Calculated properties

Task: estimate the DFT (PBEsol) result for wurtzite AlN co-doped with Zn (8.33% of cation sites) and Ti (8.33% of cation sites) ((0001)-oriented film at +3% epitaxial strain, biaxial, one Al<sub>40</sub>Zn<sub>4</sub>Ti<sub>4</sub>N<sub>48</sub> special quasirandom structure, uniform switching through the hexagonal layered (h-BN-type) phase) (remark: the same calculation in r2SCAN+rVV10 missed its lab check; real films switch at far lower fields).
Answer: E<sub>c</sub>,int from the path's maximum slope, forward direction 15.1 MV/cm and homogeneous-switching coercive field from the path's steepest slope, backward 14.6 MV/cm

Task: estimate the DFT-LDA result for Sc-doped polar orthorhombic HfO<sub>2</sub> (Pca2₁) with Sc on 6.25% of cation sites and charge-compensating vacancies on 1.56% of O sites ((111) film, 0% biaxial strain, Hf<sub>30</sub>Sc<sub>2</sub>O<sub>63</sub> SQS cell, homogeneous polarization switching via the tetragonal phase) (remark: the same calculation in r2SCAN+rVV10 missed its lab check; real films switch at far lower fields).
Answer: E<sub>c</sub>,int from the path's maximum slope, forward direction 15.4 MV/cm and homogeneous-switching coercive field from the path's steepest slope, backward 14.7 MV/cm

Q: What does DFT (PBEsol) give for wurtzite-structure ZnO with 8.33% of its cation sites occupied by Be ((0001)-oriented film at 0% epitaxial strain, biaxial, one Zn<sub>44</sub>Be<sub>4</sub>O<sub>48</sub> special quasirandom structure, uniform switching through the hexagonal layered (h-BN-type) phase) (remark: the same calculation in r2SCAN+rVV10 missed its lab check; real films switch at far lower fields)?
A: The E<sub>c</sub>,int from the path's maximum slope, forward direction is 29.9 MV/cm and the homogeneous-switching coercive field from the path's steepest slope, backward is 30.1 MV/cm.

Q: What does r2SCAN meta-GGA give for wurtzite GaN co-doped with Zn (8.33% of cation sites) and Zr (8.33% of cation sites) ((0001)-oriented film at 0% epitaxial strain, biaxial, one Ga<sub>40</sub>Zn<sub>4</sub>Zr<sub>4</sub>N<sub>48</sub> special quasirandom structure, uniform switching through the hexagonal layered (h-BN-type) phase) (remark: the same calculation in r2SCAN+rVV10 missed its lab check; real films switch at far lower fields)?
A: The E<sub>c</sub>,int from the path's maximum slope, forward direction is 36.5 MV/cm and the homogeneous-switching coercive field from the path's steepest slope, backward is 36.2 MV/cm.

Q: What does DFT-LDA give for the polar orthorhombic Pca21 phase of ZrO<sub>2</sub> with sulfur on 3.12% of the anion sites (no applied stress, Zr<sub>32</sub>O<sub>62</sub>S<sub>2</sub> supercell, polarization reversed uniformly by way of the tetragonal phase) (remark: the same calculation in r2SCAN+rVV10 missed its lab check; the tetragonal structure is distorted; real films switch at far lower fields)?
A: The E<sub>c</sub>,int from the path's maximum slope, forward direction is 19.9 MV/cm and the homogeneous-switching coercive field from the path's steepest slope, backward is 19.3 MV/cm.

Q: What does DFT (PBEsol) give for Ba-doped polar orthorhombic Hf<sub>0.5</sub>Zr<sub>0.5</sub>O<sub>2</sub> (Pca2₁) with Ba on 6.25% of cation sites and charge-compensating vacancies on 3.12% of O sites ((111) layer under equibiaxial strain of 0%, one Hf<sub>15</sub>Zr<sub>15</sub>Ba<sub>2</sub>O<sub>62</sub> special quasi-random cell, domain-wall-free switching through Pbcm with oxygen displaced across the cation layers) (remark: the same calculation in r2SCAN+rVV10 missed its lab check; real films switch at far lower fields)?
A: The E<sub>c</sub>,int from the path's maximum slope, forward direction is 18.2 MV/cm and the homogeneous-switching coercive field from the path's steepest slope, backward is 16.0 MV/cm.

Q: What does r2SCAN meta-GGA give for Ba-doped polar orthorhombic Hf<sub>0.5</sub>Zr<sub>0.5</sub>O<sub>2</sub> (Pca2₁) with Ba on 3.12% of cation sites and charge-compensating vacancies on 1.56% of O sites ((111) film, +2% biaxial strain, Zr<sub>16</sub>Hf<sub>15</sub>BaO<sub>63</sub> SQS cell, homogeneous polarization switching with polar and spacer layers interchanged) (remark: the same calculation in r2SCAN+rVV10 missed its lab check; another path to the same state is lower; real films switch at far lower fields)?
A: The E<sub>c</sub>,int from the path's maximum slope, forward direction is 9.2 MV/cm and the homogeneous-switching coercive field from the path's steepest slope, backward is 8.9 MV/cm.

Q: What does r2SCAN+rVV10 give for the polar o-phase of ZrO<sub>2</sub> (Pca2₁) (-2% biaxially strained (101) film, homogeneous polarization reversal along the T-phase path) (remark: this method missed its lab check; real films switch at far lower fields)?
A: The E<sub>c</sub>,int from the path's maximum slope, forward direction is 9.3 MV/cm and the homogeneous-switching coercive field from the path's steepest slope, backward is 9.4 MV/cm.

Task: estimate the DFT-LDA result for wurtzite AlN with In on 8.33% of the cation sites and Y on 8.33% of the cation sites (stress-free, one quasi-random Al40In4Y4N48 cell, uniform polarization reversal through the layered hexagonal structure) (remark: the same calculation in r2SCAN+rVV10 missed its lab check; real films switch at far lower fields).
Answer: E<sub>c</sub>,int from the path's maximum slope, forward direction 27.8 MV/cm and homogeneous-switching coercive field from the path's steepest slope, backward 27.0 MV/cm

Q: What does DFT-LDA give for polar orthorhombic (Pca21) HfO2 with Gd on 6.25% of the cation sites and compensating vacancies on 1.56% of the O sites ((001) film at +1% biaxial strain, one quasi-random Hf30Gd2O63 cell, uniform polarization reversal with oxygen crossing the cation planes, through Pbcm) (remark: the same calculation in r2SCAN+rVV10 missed its lab check; real films switch at far lower fields)?
A: The E<sub>c</sub>,int from the path's maximum slope, forward direction is 18.2 MV/cm and the homogeneous-switching coercive field from the path's steepest slope, backward is 17.9 MV/cm.

Task: estimate the DFT (PBEsol) result for Hf<sub>0.5</sub>Zr<sub>0.5</sub>O<sub>2</sub>:(Al,P) in the polar Pca2₁ phase, on 3.12% and 3.12% of cation sites respectively (0 GPa, one Hf<sub>15</sub>Zr<sub>15</sub>AlPO<sub>64</sub> quasirandom supercell, spatially uniform +P to −P switching, tetragonal pathway) (remark: the same calculation in r2SCAN+rVV10 missed its lab check; the tetragonal structure is distorted; real films switch at far lower fields).
Answer: E<sub>c</sub>,int from the path's maximum slope, forward direction 35.4 MV/cm and homogeneous-switching coercive field from the path's steepest slope, backward 13.7 MV/cm

Q: What does DFT (PBEsol) give for Al-doped polar orthorhombic HfO<sub>2</sub> (Pca2₁) with Al on 12.5% of cation sites and charge-compensating vacancies on 3.12% of O sites ((001) film, -2% biaxial strain, Hf<sub>28</sub>Al<sub>4</sub>O<sub>62</sub> SQS cell, homogeneous polarization switching with polar and spacer layers interchanged) (remark: the same calculation in r2SCAN+rVV10 missed its lab check; a more distorted form of the stress-free polar phase is lower; real films switch at far lower fields)?
A: The E<sub>c</sub>,int from the path's maximum slope, forward direction is 5.9 MV/cm and the homogeneous-switching coercive field from the path's steepest slope, backward is 6.5 MV/cm.

Task: estimate the DFT (PBEsol) result for ZrO<sub>2</sub>:(Sr,Nb) in the polar Pca2₁ phase, on 6.25% and 12.5% of cation sites respectively (0 GPa, one Zr<sub>26</sub>Nb<sub>4</sub>Sr<sub>2</sub>O<sub>64</sub> quasirandom supercell, spatially uniform +P to −P switching, cross-plane oxygen motion through Pbcm) (remark: the same calculation in r2SCAN+rVV10 missed its lab check; real films switch at far lower fields).
Answer: E<sub>c</sub>,int from the path's maximum slope, forward direction 13.1 MV/cm and homogeneous-switching coercive field from the path's steepest slope, backward 15.6 MV/cm

Task: estimate the DFT (PBEsol) result for Ti-doped polar orthorhombic ZrO<sub>2</sub> (Pca2₁) with Ti on 12.5% of cation sites ((001) layer under equibiaxial strain of 0%, one Zr<sub>28</sub>Ti<sub>4</sub>O<sub>64</sub> special quasi-random cell, domain-wall-free switching through Pbcm with oxygen displaced across the cation layers) (remark: the same calculation in r2SCAN+rVV10 missed its lab check; real films switch at far lower fields).
Answer: E<sub>c</sub>,int from the path's maximum slope, forward direction 12.6 MV/cm and homogeneous-switching coercive field from the path's steepest slope, backward 12.6 MV/cm

Task: estimate the r2SCAN meta-GGA result for wurtzite-structure ZnS with 16.7% of its cation sites occupied by Ca (stress-free, single Zn<sub>40</sub>Ca<sub>8</sub>S<sub>48</sub> special quasirandom structure, collective polarization reversal through the hexagonal-BN-like intermediate) (remark: the same calculation in r2SCAN+rVV10 missed its lab check; real films switch at far lower fields).
Answer: E<sub>c</sub>,int from the path's maximum slope, forward direction 24.1 MV/cm and homogeneous-switching coercive field from the path's steepest slope, backward 24.3 MV/cm

Task: estimate the r2SCAN+rVV10 result for HfO<sub>2</sub>:(La,Ta) in the polar Pca2₁ phase, on 6.25% and 6.25% of cation sites respectively ((001) layer under equibiaxial strain of -2%, one Hf<sub>28</sub>La<sub>2</sub>Ta<sub>2</sub>O<sub>64</sub> special quasi-random cell, domain-wall-free switching through Pbcm with oxygen displaced across the cation layers) (remark: this method missed its lab check; real films switch at far lower fields).
Answer: E<sub>c</sub>,int from the path's maximum slope, forward direction 17.4 MV/cm and homogeneous-switching coercive field from the path's steepest slope, backward 15.8 MV/cm

Task: estimate the DFT (PBEsol) result for Nd-doped polar orthorhombic HfO<sub>2</sub> (Pca2₁) with Nd on 6.25% of cation sites and charge-compensating vacancies on 1.56% of O sites ((111) film, +2% biaxial strain, Hf<sub>30</sub>Nd<sub>2</sub>O<sub>63</sub> SQS cell, homogeneous polarization switching with polar and spacer layers interchanged) (remark: the same calculation in r2SCAN+rVV10 missed its lab check; another path to the same state is lower; real films switch at far lower fields).
Answer: E<sub>c</sub>,int from the path's maximum slope, forward direction 11.8 MV/cm and homogeneous-switching coercive field from the path's steepest slope, backward 11.9 MV/cm

Task: estimate the r2SCAN meta-GGA result for wurtzite ZnO co-doped with Na (4.17% of cation sites) and Ga (4.17% of cation sites) (stress-free, single Zn<sub>44</sub>Na<sub>2</sub>Ga<sub>2</sub>O<sub>48</sub> special quasirandom structure, collective polarization reversal through the hexagonal-BN-like intermediate) (remark: the same calculation in r2SCAN+rVV10 missed its lab check; real films switch at far lower fields).
Answer: E<sub>c</sub>,int from the path's maximum slope, forward direction 18.3 MV/cm and homogeneous-switching coercive field from the path's steepest slope, backward 18.2 MV/cm

Task: estimate the DFT-LDA result for wurtzite GaN co-doped with Zn (16.7% of cation sites) and Sn (16.7% of cation sites) (stress-free, single Ga<sub>32</sub>Zn<sub>8</sub>Sn<sub>8</sub>N<sub>48</sub> special quasirandom structure, collective polarization reversal through the hexagonal-BN-like intermediate) (remark: the same calculation in r2SCAN+rVV10 missed its lab check; real films switch at far lower fields).
Answer: E<sub>c</sub>,int from the path's maximum slope, forward direction 32.7 MV/cm and homogeneous-switching coercive field from the path's steepest slope, backward 32.3 MV/cm

Task: estimate the DFT-LDA result for N,F-codoped polar orthorhombic ZrO<sub>2</sub> (Pca2_1) with N on 3.12% and F on 3.12% of the anion sites (no applied stress, Zr<sub>32</sub>O<sub>60</sub>N<sub>2</sub>F<sub>2</sub> supercell, polarization reversed uniformly by way of the tetragonal phase) (remark: the same calculation in r2SCAN+rVV10 missed its lab check; real films switch at far lower fields).
Answer: E<sub>c</sub>,int from the path's maximum slope, forward direction 11.1 MV/cm and homogeneous-switching coercive field from the path's steepest slope, backward 10.4 MV/cm

Q: What does DFT-LDA give for polar orthorhombic (Pca21) Hf<sub>0.5</sub>Zr<sub>0.5</sub>O<sub>2</sub> with Y on 6.25% of the cation sites and H on 3.12% of the anion sites (0 GPa, one Hf<sub>15</sub>Zr<sub>15</sub>Y<sub>2</sub>O<sub>62</sub>H<sub>2</sub> quasirandom supercell, spatially uniform +P to −P switching, tetragonal pathway) (remark: the same calculation in r2SCAN+rVV10 missed its lab check; real films switch at far lower fields)?
A: The E<sub>c</sub>,int from the path's maximum slope, forward direction is 10.5 MV/cm and the homogeneous-switching coercive field from the path's steepest slope, backward is 10.2 MV/cm.

Task: estimate the r2SCAN+rVV10 result for Er-doped polar orthorhombic HfO<sub>2</sub> (Pca2₁) with Er on 6.25% of cation sites and charge-compensating vacancies on 1.56% of O sites ((001) layer under equibiaxial strain of +2%, one Hf<sub>30</sub>Er<sub>2</sub>O<sub>63</sub> special quasi-random cell, domain-wall-free switching through Pbcm with oxygen displaced across the cation layers) (remark: this method missed its lab check; real films switch at far lower fields).
Answer: E<sub>c</sub>,int from the path's maximum slope, forward direction 17.8 MV/cm and homogeneous-switching coercive field from the path's steepest slope, backward 17.1 MV/cm

Q: What does DFT-LDA give for polar orthorhombic (Pca21) HfO2 with Si on 3.12% of the cation sites and Ce on 3.12% of the cation sites (stress-free, one quasi-random Hf30SiCeO64 cell, uniform polarization reversal through the tetragonal structure) (remark: the same calculation in r2SCAN+rVV10 missed its lab check; the tetragonal structure is distorted; real films switch at far lower fields)?
A: The E<sub>c</sub>,int from the path's maximum slope, forward direction is 15.3 MV/cm and the homogeneous-switching coercive field from the path's steepest slope, backward is 14.2 MV/cm.

Task: estimate the r2SCAN+rVV10 result for wurtzite AlN co-doped with Mg (16.7% of cation sites) and Ti (16.7% of cation sites) ((0001)-oriented film at -2% epitaxial strain, biaxial, one Al<sub>32</sub>Mg<sub>8</sub>Ti<sub>8</sub>N<sub>48</sub> special quasirandom structure, uniform switching through the hexagonal layered (h-BN-type) phase) (remark: this method missed its lab check; real films switch at far lower fields).
Answer: E<sub>c</sub>,int from the path's maximum slope, forward direction 35.3 MV/cm and homogeneous-switching coercive field from the path's steepest slope, backward 34.5 MV/cm